{"formula": "Cu3SiO4", "sg": "C2, no. 5", "xc": "r²SCANh", "average volume per atom [Å³ per atom]": 10.9}